First-principles data

hybrid DFT (HSE06) run on baddeleyite-type hafnium oxide, selenium replacing oxygen, charge -1, spin 1/2, on the O site with 3 Hf at a mean 2.08 Å, about C1 symmetry, nucleus: Hf with 7 O at 2.05 to 2.24 Å, 3.48 Å from the atom with the most spin finished: spin density integrated over the atom's Voronoi cell = 0.013 electrons, N_d↑ − N_d↓ in the atom's PAW sphere = 0.012 electrons
r2SCAN molecular dynamics run on a-SiO₂ with free OH (reconstructed) + 5.5 HF nm⁻², recoil ejection of H from the surface, kick along the outward normal to the H atom and not to its ligands, which has 1 H-F bond to the surface or its ligands and lies 2.42 Å below the highest atom, 1.45 nm² cell at 0 K, one trajectory after a recoil of 6.378 eV, the departing fragment being the kicked atoms with any ligands that hung on them, less any that have broken away (remark: a learned potential made the glass) finished: Δz_frag at t = 35.71 fs = 0.50 angstrom
r2SCAN + transition-state theory with a kT/h prefactor run on V_O near the Al₂O₃/Al₀.₂₅Ga₀.₇₅N(0001) interface, 2.7 Å into the amorphous Al2O3 from interface 1, the Ga face, (0001), of Al0.25Ga0.75N against Al2O3, total charge +2, reaction: H in the O vacancy + H on a nearby anion → the vacancy + H2 (remark: one path at one site in one model; not checked against measurements) finished: base-10 logarithm of the zero-point-corrected forward rate in s⁻¹ at 125 °C = -0.1, base-10 logarithm of the zero-point-corrected forward rate in s⁻¹ at 400 °C = 5.4
DD-r2SCAN run on anatase TiO2 (space group I41/amd), Mn on Ti's site, net spin 2 μB at charge +1 and 3 μB at charge 0 (remark: the same atoms are lower as another defect; the spin is unsure; may be a broken-symmetry spin state; the host also self-traps holes; from an extrapolated curve; such barriers missed their lab check, and real ones can be far lower) finished: ΔE_b for hole capture, q = 0 (classical, from potential energy curves along the configuration coordinate) = 0.02 eV, Marcus-theory energy barrier to hole capture, initial charge 0 = 0.03 eV
hybrid DFT (HSE06) run on alpha-alumina, carbon replacing oxygen neighboring a missing oxygen atom, net spin 0 μB at charge +2 and 1 μB at charge +1, in a metastable form at charge +1 (remark: it has rearranged away from the named sites) finished: (2+/1+) charge transition level above the VBM = 3.25 eV, (2+/1+) charge transition level below the CBM = 4.86 eV
r2SCAN on r2SCAN+rVV10 geometries run on H-free amorphous silicon oxycarbide with 9 at.% C (Si₄₂C₁₀O₆₄ model), reaction Si-O + H2S → Si-SH + H-O of one molecule with one Si-O bond, at one 1.67 Å bond picked as typical, with the attacked Si bonded to 3 O and 1 C, and the leaving O to 2 Si at an angle of 131° to the bond (remark: barely checked against measurements; the glass is a bond-switching model; other bonds change too; probably about 0.2 eV too low, to judge by coupled cluster on molecules; the highest of 2 saddles) finished: ΔE‡ (relative to the separated gas molecule and glass) = 2.77 eV, E_a (from the molecule's lowest state next to the bond) = 3.00 eV
hybrid DFT (HSE06) run on cubic yttrium oxide (space group Ia3̄), hafnium replacing yttrium neighboring nitrogen replacing oxygen, in its lowest form at each charge (remark: its two charges lie on unlike sites or axes; not checked against measurements) finished: (0/1-) charge transition level above the VBM = 5.46 eV, ∂(ε(0/-1) − E_VBM)/∂P = 22 meV/GPa, pressure coefficient of the energy separation from the (0/-1) level up to the CBM = 7 meV/GPa
LAK on r2SCAN geometries run on Te-site-doped CdTe (F-43m) with 9.0×10²⁰ Cl atoms per cm³ (6.25% of that sublattice), periodic array of neutral dopants, at the undoped r2SCAN+rVV10 lattice, no spin-orbit coupling (remark: not checked against measurements; the Fermi level is uncertain; the sampled k-points may miss some valleys) finished: Fermi energy E_F above the conduction-band minimum (CBM) = 1.043 eV
r2SCAN+rVV10 run on O vacancy with added NH near the interface of amorphous HfO₂ on single-layer WS₂, 1.1 Å into the amorphous HfO2 from interface 1 (remark: one site in one model; the defect moves or rebonds away from this site; a lower structure may be missing; the passivant doesn't stay bonded at the defect; not checked against measurements) finished: NH binding energy (positive = bound) vs. the free radical, charge state +2 before and after = 2.52 eV, binding energy (positive if bound) relative to a free NH radical (Fermi level at the VBM of monolayer WS2) = 2.52 eV
HSE06 on r2SCAN geometries run on amorphous InGaZnO4 of low density (5.53 g/cm³), In atom (neighbours O at 2.07, 2.08, 2.09, 2.11 and 2.20 Å; nearest metal In at 2.98 Å; 2.6 Å from the defect) at interstitial H (charge +1; as a hydroxyl; nearest metals In at 2.5 Å, In at 2.6 Å, Ga at 2.9 Å, In at 3.2 Å and In at 3.5 Å) (remark: such values missed their lab check, which had only other elements; a learned potential made the glass) finished: ¹¹⁵In nuclear quadrupole coupling constant (C_Q) = 211 MHz, asymmetry η_Q of the quadrupole coupling tensor = 0.65
optB86b-vdW run on an antiparallel bilayer of H-WTe2 on GaS in AbbA CbC stacking, sites lettered from the bottom, anions in capitals, strained to a common lattice (remark: not checked against measurements; sensitive to the choice of valence shells) finished: total energy minus that of the AbbA BaB structure = 14.38 meV per unit cell, interlayer distance between facing atomic planes = 3.359 angstrom
LAK with a full core hole on r2SCAN geometries run on amorphous In-Ga oxide (In:Ga = 3:1), O atom (neighbours Ga at 1.97 Å (which has 6 O), In at 2.10 Å (5 O), In at 2.19 Å (6 O), In at 2.29 Å (6 O)), defect-free, quenched sample 7, 1 eV broadening, energy scale calibrated to ZnO's measured peak (remark: such values missed their lab check; a learned potential made the glass) finished: E_onset (O K-edge, σ = 0.25 Mb) = 532.03 eV, O K-edge absorption centroid position in the 528–548 eV window = 538.55 eV, O K-edge XAS peak position (1st of 2 peaks) = 534.2 eV, E_peak (O K-edge XAS, 2nd of 2 peaks) = 539.1 eV
DFT (r2SCAN) run on amorphous In-Zn oxide (In:Zn = 2:1), In atom (bonded to 6 O; 2.68 Å from the defect) at interstitial H (charge +1; as a hydroxyl; nearest metals Zn at 2.3 Å, In at 2.6 Å, In at 2.7 Å, In at 2.7 Å and In at 2.8 Å) (remark: not checked against measurements; a learned potential made the glass; the structure isn't a minimum in HSE06; without the cell's charged background, about 0.2 eV higher per unit of positive charge; with the core hole its sign may differ) finished: initial-state contribution to the In 1s binding energy shift from the average over In atoms in the defect-free film = -0.18 eV, In 1s binding energy shift in the initial-state approximation, relative to the same atom without the defect = 0.10 eV
TASK run on V_Ge near the SiO₂/Si₀.₇₅Ge₀.₂₅(110) interface with Si₀.₇₅Ge₀.₂₅ coherently strained to Si, 4.6 Å into the Si0.75Ge0.25 from interface 2, at a site bonded to 4 Si (remark: one site in one model; a metastable level in HSE06; the defect moves or rebonds away from this site; a nearby site is lower; a lower state of another sort isn't counted; the same calculation in HSE06 missed its lab check) finished: Fermi level position above the Si₀.₇₅Ge₀.₂₅ VBM where the stable charge state changes between +1 and 0 = 0.23 eV
hybrid DFT (HSE06) run on 4H-SiC (space group P63mc), Si on C's site next to a vacancy of C, on the quasi-cubic site of C and the quasi-cubic site of C, net spin 0 μB at charge +2 and 1 μB at charge +1 finished: mass-weighted atomic displacement between the relaxed +2 and +1 charge states = 1.85 amu^½ Å, largest shift in atomic position between the relaxed +2 and +1 charge states = 0.24 angstrom
HSE06 on r2SCAN geometries run on amorphous phase of In-Ga-Zn-O with 1:2:1 cation stoichiometry, Ga atom (bonded to 4 O; 2.81 Å from the defect) at an O vacancy with one H 3.9 Å away (charge -1; as H on metal; the missing O was bonded to 1 In and 2 Ga; the metals nearest to the vacant site are In at 1.4 Å, Ga at 1.7 Å, Zn at 2.2 Å, Ga at 2.8 Å and Zn at 3.6 Å) (remark: such values missed their lab check; a learned potential made the glass; metals trap two of the electrons, and in HSE06 such forms are almost never as stable as charge +1) finished: gallium-71 quadrupolar coupling C_Q = 27.1 MHz
DFT (r2SCAN) run on RhSi (space group Pnma), interstitial Br, most stable site, Br takes a site of Si and pushes that atom out, Br next to 6 Rh and 4 Si, host Si displaced off the lattice sites finished: nearest Br–Rh separation = 2.51 angstrom, nearest Br–Si separation = 2.86 angstrom, off-centre distance of bromine from the closest ideal silicon site (vacated) = 0.07 angstrom
BEEF-vdW on rescaled rev-vdW-DF2 geometries run on Pd_Ni in NiAl(110) (Al/Ni-terminated, site depth 4.2 Å) (remark: the same calculation in rev-vdW-DF2 missed its lab check on pure metals) finished: E_f(Pd_Ni) vs. solid Pd and FM bulk Ni = -0.09 eV
ωB97M-V/SMD//B3LYP-D4 run on aqueous cleavage of the Si-O bond of Si(CH3)(OH)2-OSiH3 (a cluster model of a low-k organosilicate) by water (helped by F⁻), 3 further explicit waters, etchant at 1 mol/L, associative path (remark: this method missed its lab check) finished: activation free energy at 25 °C (largest rise from the reactants or any earlier minimum) = 85.8 kJ mol⁻¹, log10 of the per-bond transition state theory rate in s⁻¹ at 25 °C in 1 M etchant = -2.2, log_10 of the second-order transition-state theory rate constant per bond in M⁻¹ s⁻¹ (25 °C, dilute limit) = -2.2
DFT (r2SCAN) run on hexagonal La2O3 (space group P-3m1), Ca migration by the interstitial mechanism, path: the lowest for long-range travel within one plane, charge +2 (remark: not checked against measurements) finished: diffusion barrier = 1.62 eV, activation volume for migration (positive when the barrier increases with pressure) = 19.6 Å^3, dE_m/dε for in-plane biaxial strain, (001) plane (ε > 0 in tension) = 254 meV/%, smallest signed change in migration barrier per unit tensile strain over all orientations, uniaxial stress along [100] = 19 meV/%, highest change in migration barrier per unit tensile strain over all orientations, uniaxial stress along [100] = 68 meV/%
PBEsol on rescaled r2SCAN geometries run on titanium disilicide (space group Fddd), free-standing (111) slab, 1.24 nm thick,, with a the shortest axis and c the longest, 20 atomic layers, both faces Si-terminated and cut 0.28 Å above the next Si layer, with 4.4 N atoms/nm² adsorbed in an ordered layer on the top face (remark: not checked against measurements; for the clean film: partly reconstructed from the ideal cut) finished: adsorption energy per N atom relative to ½ N₂ (negative = bound, no ZPE) = -1.29 eV
RPBE//rev-vdW-DF2 run on CH₃ adsorbed on Si-terminated PtSi(011) (axes b < a < c) carrying 5.1 preadsorbed F per nm², 1.58 nm² cell (remark: the same calculation in rev-vdW-DF2 missed its lab check on clean surfaces; the surface itself rearranges; the layer rearranges into a higher form than its reference, and a lower one may exist) finished: adsorption energy E_ads (negative = bound) = -1.65 eV, adsorption energy difference from the bare surface (positive if weaker) = 1.01 eV
r2SCAN+rVV10 run on hydroxylated monoclinic ZrO2(001), with 7.5 bridging OH per nm², after adsorbing 3.7 HCl per nm², 1.07 nm² cell finished: back bonds broken per computational cell = 0
r2SCAN+rVV10//rev-vdW-DF2 run on O₃* → O₂* + O* on Ir(111) precovered with 2.9 PF₃/nm², 1.03 nm² cell (remark: not checked against measurements; a stray imaginary mode, so a lower structure may lie near; an adsorbed state may be short-lived; it may split as it lands) finished: ΔE_rxn (species adsorbed separately) = -2.18 eV
DFT (r2SCAN) run on nitrogen dangling bond with three Ga neighbours plus an added F atom, near the interface of SiO₂ grown on the polar faces of GaN, 1.1 Å into the GaN from interface 2, the N face, (000-1), of GaN against SiO2 (remark: one site in one model; a metastable level in HSE06; a lower structure may be missing; the passivant doesn't stay bonded at the defect; the defect moves or rebonds away from this site; the same calculation in HSE06 missed its lab check) finished: Fermi level position above the GaN VBM where the stable charge state changes between 0 and -1 = 1.56 eV, Fermi level position above the GaN VBM where the stable charge state changes between -1 and -2 = 1.81 eV
CCSD(T)//ωB97X-D3(BJ) run on dissociative electron attachment to gas-phase ZrCl₄(AsH₃) yielding Cl⁻ and ZrCl₃(AsH₃) (remark: not checked against measurements) finished: E_th (thermochemical, 0 K) = 1.23 eV
G0W0@ωB97X-D3(BJ)//ωB97X-D3(BJ) run on gaseous Ga(tBu), name: (tert-butyl)gallium finished: E_B of occupied level 1 (numbered from the HOMO, degenerate levels grouped) = 7.3 eV
r2SCAN molecular dynamics run on (2×1)-reconstructed silicon (100) surface with one chlorine atom bonded to each dimer atom, one impact of a neutral 50 eV Ar atom, incident at 30° from the normal, on a line that passes 1.19 Å from Cl 1.9 Å above the top and 1.03 Å from Si 1.2 Å below the top, slab at 0 K, depths below the host's highest atom, negative above it (remark: one trajectory, not a mean) finished: projectile depth after 0.8 fs = -5.49 angstrom, projectile depth after 5 fs = -4.93 angstrom, projectile depth after 9.2 fs = -4.36 angstrom, projectile depth after 13.5 fs = -3.81 angstrom, projectile depth after 18 fs = -3.28 angstrom, projectile depth after 19 fs = -3.18 angstrom
PBE0-D3(BJ)//ωB97X-D3(BJ) run on gaseous BMe2(acac), name: (acetylacetonato)dimethylborane (remark: not checked against measurements) finished: IE_v = 8.45 eV, adiabatic IP = 7.87 eV, vertical EA = 0.27 eV, adiabatic electron affinity EA_ad = 0.63 eV, VDE of the anion = 0.89 eV
DFT (r2SCAN) run on GaN (space group P63mc), cleavage through a sheet of P on N sites in the (10-10) plane, wurtzite structure, 1.51 P per nm² or 1 per 4 primitive cells of the plane, neutral cell, cut between atomic planes 1.84 Å apart, with Ga and N outermost on both sides, with P in the crystal before cleaving (remark: on a k-mesh that may miss the band edges) finished: calculated effective band gap counting any in-gap defect levels = 2.09 eV
rev-vdW-DF2//r2SCAN+rVV10 run on fivefold site of ScF₃(100), reaction Sc(C2H5)* + F* + Zn(C2H5)2(g) → Sc(C2H5)2* + ZnF(C2H5)(g) at a top Sc atom (originally bonded to 5 F), 1.62 nm² cell (remark: not checked against measurements; includes a rearrangement of the surface) finished: reaction energy for uptake of the ligand = 1.22 eV
hybrid DFT (HSE06) run on MgAl2O4 spinel (space group Fd-3m), interstitial Ta finished: d_NN(Ta–O) at q = -1 = 1.87 angstrom, d_NN(Ta–O) at q = -2 = 1.98 angstrom